Computed values

We ran PET-OMAD-S (machine-learned potential) on Al2 S1 Se3 Tl2 (space group P3m1) and found that its K_0 is 55 GPa.